Task: estimate the r2SCAN result for Si substituting for P in chalcopyrite ZnGeP2 (I-42d) (1 in 16) (remark: doubtful).
Answer: net spin moment of the cell 0.220 μB and largest spin moment on one atom 0.055 μB

Task: estimate the PBEsol+U result for N substituting for O (2-fold site) in MnSeO4 (Pnma) (6.25% N) (remark: not the ground state).
Answer: net spin moment of the cell 19 μB and largest spin moment on one atom 4.631 μB

Task: estimate the r2SCAN result for Ti_Ge in GeBi4Te7 (P-3m1) (1 in 4) (remark: doubtful: the moment doesn't fit the electron count, so bands are partly filled on this k-mesh).
Answer: net spin moment of the cell 1.864 μB and largest spin moment on one atom 1.538 μB

Task: estimate the PBEsol result for Ge_P in MgNa3HP2O8 (P-1) (1 in 6).
Answer: net spin moment of the cell 1 μB and largest spin moment on one atom 0.226 μB

Q: What does r2SCAN+rVV10 give for Re_Fe in Ga3Fe (P4_2/mnm) (1 in 8) (remark: doubtful)?
A: The net spin moment of the cell is 1 μB and the largest spin moment on one atom is 1.519 μB.

Q: What does HSE06 give for Te_Br (4-fold site) in FeNa2Br4 (Cmmm) (1 in 16)?
A: The net spin moment of the cell is 17 μB.

Q: What does r2SCAN give for Bi_Si in pyrite-type SiN2 (1 in 16)?
A: The net spin moment of the cell is 1 μB and the largest spin moment on one atom is 0.149 μB.

Q: What does PBEsol give for Re_Mn in PtMn3 (Pm-3m) (1 in 24) (remark: doubtful: the cells may be in different spin or electronic states, so their differences needn't come from the stated change)?
A: The net spin moment of the cell is 9.697 μB.

Task: estimate the r2SCAN result for a neutral La vacancy in La2CoPtO6 (P21/c) (40-atom cell).
Answer: net spin moment of the cell 15 μB and largest spin moment on one atom 2.822 μB

Task: estimate the N12 result for Nb_Hf (site 2 of 3) in a sheet of TiHf3S4Se4 (1 in 9) (remark: doubtful).
Answer: net spin moment of the cell 0.499 μB and largest spin moment on one atom 0.157 μB

Q: What does HISS give for Ta_U in USiS (P4/nmm) (1 in 8)?
A: The net spin moment of the cell is 14.75 μB and the largest spin moment on one atom is 1.911 μB.

Task: estimate the TASK result for W substituting for V in VAl2B2O7 (R32) (1 in 4).
Answer: net spin moment of the cell 11 μB and largest spin moment on one atom 2.747 μB

Task: estimate the HSE06 result for Zr substituting for Fe (4-fold site) in Fe3O4 (Fd-3m) (16.7% Zr).
Answer: net spin moment of the cell 22 μB and largest spin moment on one atom 3.975 μB

Task: estimate the r2SCAN result for Co_Cu in stannite SnZnCu2Se4 (1 in 8) (remark: doubtful: the moment doesn't fit the electron count, so bands are partly filled on this k-mesh).
Answer: net spin moment of the cell 2.491 μB and largest spin moment on one atom 2.264 μB

Task: estimate the PBEsol result for Co_Ag in AgY2NaSe4 (P2/m) (1 in 4).
Answer: net spin moment of the cell 2 μB and largest spin moment on one atom 1.768 μB

Q: What does vdW-DF2 give for As substituting for Te in Cs2PdSeTe (Cm) (1 in 7)?
A: The net spin moment of the cell is 1 μB and the largest spin moment on one atom is 0.232 μB.

Q: What does MGGAC give for Hf_Ba (6-fold site) in Co5Ba5O14 (P-3m1) (1 in 5)?
A: The net spin moment of the cell is 9 μB and the largest spin moment on one atom is 2.986 μB.

Task: estimate the PBEsol result for a neutral B interstitial in Al2B4N5As (R3) (48-atom cell).
Answer: net spin moment of the cell 1 μB and largest spin moment on one atom 0.133 μB

Task: estimate the optPBE-vdW result for Cl substituting for S in MnS (Cmc21) (1 in 16) (remark: doubtful).
Answer: net spin moment of the cell 0.176 μB and largest spin moment on one atom 3.918 μB

Task: estimate the HSE12 result for Cr_Co in L12-ordered Pt3Co (1 in 8) (remark: doubtful).
Answer: net spin moment of the cell 29.3 μB

Task: estimate the r2SCAN result for Mn substituting for Mg in MgGeP2 (I-42d) (1 in 8).
Answer: net spin moment of the cell 5.001 μB and largest spin moment on one atom 4.232 μB

Task: estimate the r2SCAN result for Ni_Ru (site 1 of 3) in Ru3Ta2Si2 (R3m) (1 in 12) (remark: doubtful: the moment doesn't fit the electron count, so bands are partly filled on this k-mesh).
Answer: net spin moment of the cell 1.783 μB and largest spin moment on one atom 0.488 μB

Q: What does r2SCAN give for Zr_Ti in TiClI2 (Ama2) (1 in 8)?
A: The net spin moment of the cell is 6 μB.

Task: estimate the LDA result for Hg_In (site 3 of 4) in Sn3In4O12 (P1) (1 in 8).
Answer: net spin moment of the cell 1 μB and largest spin moment on one atom 0.210 μB